Simulation summary

According to one-shot HSE06 on r²SCAN+rVV10 orbitals and geometries, an isolated slab with 8 metal-atom layers built from bulk P42/nmc Hf0.5Zr0.5O2 in the (100) orientation (uncapped, strained -1.5% along both in-plane axes, Hf and Zr each occupying every other cation plane, face indexed on a 3.6 × 3.6 × 5.2 Å lattice) (remark: not checked against measurements; the film left that phase as it relaxed, and what it became depends on the search; the k-mesh can miss a band edge) has an ionisation energy I (mean of top and bottom faces) of 6.61 eV, an electron affinity referenced to the mean vacuum level of the two surfaces of 1.52 eV and a calculated bandgap (counting any surface states) of 5.09 eV.

According to r²SCAN + SOC + Boltzmann transport with a constant relaxation time, BaCu2Ga in R-3m (r2SCAN structure) (remark: the same calculation in r2SCAN missed its lab check on Hall coefficients for a constant mean free path; so anisotropic that a polycrystal's value can lie far from the mean) has an ordinary Hall effect (OHE) coefficient in a weak a-axis magnetic field at 295 K (negative for electrons) of 0.353 ×10⁻¹⁰ m³/C, an ordinary Hall resistivity per unit field ρ_H/B at 295 K for weak B along c (negative for electron-like conduction) of 2.33 ×10⁻¹⁰ m³/C and an ordinary ⟨R_H⟩ (295 K, B → 0, orientation average) of 1.01 ×10⁻¹⁰ m³/C.

According to HSE06 on r²SCAN geometries, the recoil ejection of O from the surface of bare m-HfO2(-111) surface (O knocked outward at 0° to the surface normal, no atom higher, 2 O-Hf bonds to the substrate, 1.31 nm² supercell at 0 K) (remark: not checked against measurements) has an energy to remove a neutral O atom to infinity without relaxation of 9.53 eV.

At the r²SCAN on PBEsol geometries level, substitutional Mg (Mo site) at the mixed-character 1/2⟨111⟩ dislocation with 71° between line and Burgers vector in molybdenum (Mo) in Im-3m, cubic (dislocation with b = 1/2⟨111⟩ lying along ⟨111⟩ in the (110) slip plane, defect–image distance 8.1 Å along the line) (remark: this method missed its lab check in other metals) shows a defect–dislocation binding energy, positive for attraction of 0.56 eV.

According to r²SCAN with HSE06 band edges + a polaron self-interaction correction, the H_{O} defect in rutile (titanium dioxide) (remark: such peaks were too low in GaN; this method missed its lab check on levels) has an emission maximum assuming radiative hole capture by a center of charge 0 of 2.59 eV.

At the rev-vdW-DF2//r²SCAN+rVV10 level, Sn(NMe2)4 adsorbed on Si(100)-(2×1), with one OH and one H on each dimer, and every OH on the same side of the row (coverage 0.85 per nm², reacted: split into SnC6H19N3 (with H from the surface, on Si) and C2H6N (on Si), 1 Sn-N bond opened) (remark: not checked against measurements; other products may be lower) shows a ΔE_ads, reactive, from the gas phase (exothermic < 0) of -1.45 eV.

According to HSE06 ΔSCF on r²SCAN geometries, the nearest metal to an H on metal at interstitial H (charge -1) in amorphous In-Ga-Zn oxide (In:Ga:Zn = 1:4:1) (remark: not checked against measurements; a learned potential made the glass; some sites include a lasting rearrangement of the glass; most sites probably have a lower form) has a Ga 2p ΔBE spread (1σ over the 6 selected sites that are Ga) of 0.19 eV.

At the r²SCAN-D4/SMD//B3LYP-D4 level, the aqueous cleavage of the Si-O bond of Si(CH3)3-OSi(OH)3 (a cluster model of a silylated oxide or low-k film) by HF2⁻ (3 further explicit waters, etchant at 1 mol/L, associative path) (remark: this method missed its lab check; in ωB97M-V/SMD it lies below a neighboring minimum, so is no barrier from that side) shows a ΔG‡(TS1) relative to separated reactants (Si–F formation + 2 H transfers, 25 °C) of 79.8 kJ mol⁻¹ and a free energy of the second transition state (Si–O bond breaking and hydrogen transfer) with respect to the isolated reactants at 25 °C of 70.8 kJ mol⁻¹.

At the rev-vdW-DF2 level, the reaction NH2* + O* → NH* + OH* on Si-terminated tetragonal MoSi2(112) (remark: not checked against measurements) shows a reaction energy for separately adsorbed reactants and products of -0.05 eV.

According to rev-vdW-DF2//r²SCAN+rVV10, C2H6 adsorbed on fluorinated monoclinic ZrO2(-111), with 18.0 F per nm² (coverage 0.75 per nm², intact) (remark: not checked against measurements; the surface is metastable, as it has a lower form) has an adsorbate binding energy E_b (more negative = stronger binding) of -0.20 eV.

According to r2SCAN meta-GGA, an O atom (bonded to 1 In, 1 Ga and 1 Zn; 2.44 Å from the defect) at interstitial H (charge -1; as a hydroxyl; nearest metals Zn at 2.4 Å, Zn at 2.4 Å, Ga at 3.1 Å, In at 3.4 Å and Ga at 3.4 Å) in amorphous InGaZnO_x (In/Ga/Zn molar ratio 1/1/4) (remark: not checked against measurements; a learned potential made the glass; metals trap two of the electrons, and in HSE06 such forms are almost never as stable as charge +1; without the cell's charged background, about 0.2 eV higher per unit of positive charge; with the core hole its sign may differ) has an initial-state ΔBE(O 1s) vs. the O mean in the defect-free film of -0.52 eV and an initial-state oxygen 1s core-electron binding energy minus that of the same atom without the defect of -0.08 eV.

At the LDA on rescaled PBEsol geometries level, the (111) facet of copper (Cu) in Fm-3m, cubic (unreconstructed surface) (remark: not checked against measurements) shows a WF of 5.18 eV. In experiments on it, the work function is 4.89 eV (fcc, single crystal, (111) face).

According to ωB97M-V//ωB97X-D3(BJ), the reactant complex of the gas-phase ligand exchange NbBr5 + Al(CH3)2Cl → NbBr4Cl + Al(CH3)2Br (singlet) (remark: not checked against measurements) has a 298 K enthalpy referenced to the isolated reactants of -35.1 kJ mol⁻¹.

At the r²SCAN+rVV10 level, Ta_6/α-cristobalite SiO2(101), F coverage 4.9 per nm² (most stable configuration found, no reaction with the surface) (remark: this method missed its lab check; rests on an intact structure that is metastable against reacting with the surface; the program warned about an electronic state) shows a single-atom removal energy, referenced to an isolated adatom on the surface of 6.10 eV.

According to DFT (PBEsol), a single Cu adatom on one layer of pseudomorphic Mo on W(110) (remark: the same calculation in r2SCAN+rVV10 missed its lab check on metal adatoms; the added element's arrangement is assumed) has an adatom adsorption energy, E_ads = E(slab+atom) − E(slab) − E(atom) of -3.707 eV.

At the PBE0-D3(BJ) level, the gas-phase reaction BH2 → BH + H (remark: not checked against measurements) shows a BDE_298 of 363.5 kJ mol⁻¹ and an entropy of reaction at 298 K and 1 bar of 92 J/(mol K).

According to r²SCAN-D4//ωB97X-D3(BJ), the gas-phase dissociative electron attachment e⁻ + InH3(SMe2) → InH2(SMe2) + H⁻ (remark: not checked against measurements) has a reaction threshold energy from thermochemistry at 0 K of 2.33 eV.

At the DD-r²SCAN + one-dimensional multiphonon theory with HSE06 coupling level, a vacancy of O next to a vacancy of Zn in InGaZnO4 in P2/m (with its cations ordered, on the O site with 2 Ga + 2 Zn neighbours at a mean 1.99 Å, net spin 0 μB at charge +2 and 1 μB at charge +1, in a metastable form at charge +1) (remark: one charge is never the lowest (negative U); from an extrapolated curve; other routes probably dominate; near or past the s-wave limit, so it only shows fast capture; such values missed their lab check badly, and real capture can be far faster) shows a σ_n (direct multiphonon, 300 K, q = +2) of 7.9e-13 cm².

According to ωB97M-V/SMD//B3LYP-D4, the reaction of the OH⁻ anion with Sn(OH)3–OSn(OH)3 (model compound for SnO2) that cleaves the Sn–O linkage in water (4 extra explicit H2O, [etchant] = 1 M, hydrolysis pathway) (remark: this method missed its lab check; the metal has fewer neighbors than in many solids, so may react far more easily than its film; the metal may hold too few waters; ωB97M-V's barriers on metals are below measured ones; forms with a further bridge, which can be much lower, were left out) has an overall free-energy barrier ΔG‡ (25 °C, largest climb from the reactants or any earlier minimum) of 44.0 kJ mol⁻¹ and a log10 k (Eyring, per bond, k in s⁻¹, 25 °C, 1 M etchant) of 5.1.

At the B2GP-PLYP-D3(BJ)//ωB97X-D3(BJ) level, the gas-phase dissociative ionization e⁻ + AlPhCl → AlCl + Ph⁺ + 2 e⁻ (remark: not checked against measurements) shows a reaction threshold energy from thermochemistry at 0 K of 10.15 eV.

At the LAK on r²SCAN geometries level, an O atom (bonded to 2 In, 1 Ga and 1 Zn; 3.99 Å from the defect) at an O vacancy holding one H (charge +1; as H on metal; the missing O was bonded to 3 In and 1 Zn; nearest metals Zn at 1.8 Å, In at 2.2 Å, In at 2.3 Å, In at 2.5 Å and In at 3.6 Å) in amorphous InGaZnO_x (In/Ga/Zn molar ratio 5/1/3) (remark: such values missed their lab check; a learned potential made the glass) shows an oxygen-17 quadrupolar coupling C_Q of 1.69 MHz.

At the HSE06 on r²SCAN geometries level, an O atom (bonded to 1 In and 3 Zn; 3.78 Å from the defect) at an O vacancy (charge 0; the missing O was bonded to 2 In and 1 Ga; nearest metals In at 1.7 Å, In at 2.3 Å, Ga at 2.4 Å, Ga at 3.1 Å and Zn at 3.5 Å) in amorphous InGaZnO_x (In/Ga/Zn molar ratio 3/1/2) (remark: such values missed their lab check; a learned potential made the glass; it may ionize in a larger cell) shows an oxygen-17 quadrupolar coupling C_Q of 3.09 MHz.

At the ωB97X-D3(BJ) level, gaseous PtOF⁺ (triplet, cation of: fluorooxoplatinum) shows a vibrational zero-point energy of 0.111 eV.

At the r²SCAN on HSE06 geometries level, the V_{Ga}-Si_{Ga} associate in wurtzite gallium nitride (charge 0, spin 1, about C1 symmetry, nucleus: Ga with 4 N at 1.93 to 1.95 Å, 3.89 Å from the atom with the most spin) (remark: the ground state is unsure; the isotropic part lacks core polarization; in a test radical the isotropic part was over 25% off the all-electron value) shows a gallium-69 contact hyperfine constant of -49.6 MHz and a dipolar hyperfine coupling T(⁶⁹Ga) (A∥ = A_iso + 2T) of 1.66 MHz.

At the rev-vdW-DF2 level, the reaction CHC(O)CHCC(C)CC* + O* → CCC(C)CCHC(C)O* + OH* on Ru(10-11) (remark: not checked against measurements) shows a reaction energy for separately adsorbed reactants and products of 0.40 eV.

According to ωB97M-V/SMD//B3LYP-D4 with 12 explicit outer waters plus a DLPNO-CCSD(T) correction found without them, the aqueous equilibrium [Cu(C3H3O4)(H2O)2] ⇌ [Cu(C3H2O4)(H2O)2]⁻ + H⁺ (ligand, in any protonation state: malonate) (remark: the same calculation in ωB97M-V/SMD missed its lab check; the method's mean absolute error on like measurements is 1.9 log units) has an acidity constant pK_a at 25 °C of 2.4.

According to ωB97M-V//ωB97X-D3(BJ), the gas-phase dissociation Zr(OMe)4(CO)⁺ → Zr(OMe)3(CO)⁺ + OCH3 (remark: not checked against measurements) has an E_diss at 0 K of 1.25 eV.

At the r²SCAN+rVV10 with HSE06 band edges level, the Li_{W} defect in 2H-tungsten diselenide (at the chemical-potential limit giving the lowest formation energy, Δμ(Li) = -2.13 eV, Δμ(W) = -1.83 eV (elemental references)) (remark: not checked against measurements) shows a ΔE_f(q = +1) with the Fermi energy at the VBM of 3.33 eV, a ΔE_f(q = -2) with the Fermi energy at the VBM of 4.79 eV and a ΔE_f(q = -3) with the Fermi energy at the VBM of 6.37 eV.

At the harmonic transition-state theory on RPBE//rev-vdW-DF2 level, the reaction ring-C6* → chain-C6* on Al/Ir-terminated IrAl(110) (chain-C6: a chain of bare carbon atoms, ring-C6: a ring of bare carbon atoms) shows a log10(k_f/s⁻¹) at 200 °C of 6.8, a log10(k_f/s⁻¹) at 300 °C of 8.0, a log10(k_f/s⁻¹) at 400 °C of 8.8 and a log10 of the reverse rate coefficient in s⁻¹ at 300 °C of -3.6.

According to r²SCAN+rVV10, aniline adsorbed on OH-terminated a-MoO3 (4.1 OH/nm²) as a model for molybdenum native oxide (lateral cell area: 1.46 nm²) (remark: an electron probably moves on adsorption; one patch of a glass that a learned potential made; the adsorbed molecule is an ion) has a supercell dipole moment change due to adsorption, positive when the positive end points to the vacuum of 0.72 e Å, a ZPE correction to the adsorption energy of 0.03 eV and a molar entropy of adsorption (harmonic) at 250 °C and 1 bar of -161 J/(mol K).

At the r²SCAN+rVV10 level, the reaction Si-O + HF → Si-F + H-O of one molecule with one Si-O bond in non-crystalline MgSiO3 (for one 1.59 Å Si–O bond chosen for a low-energy transition state, attacked Si bonded to 4 O, leaving O bonded to 1 Si and 2 Mg at 90° and 135° to that bond) (remark: a learned potential made the glass; other bonds change too; counted from a lower form of the glass) shows a ΔZPE of the pre-reaction complex (vs. free molecule + bare glass) of 0.04 eV.

According to r²SCAN-D4//PBE0-D3(BJ), the gas-phase reaction GeH3(NHtBu) → GeH3(NH2) + Me2C=CH2 (remark: not checked against measurements) has a reaction enthalpy at 298 K of 61.3 kJ mol⁻¹.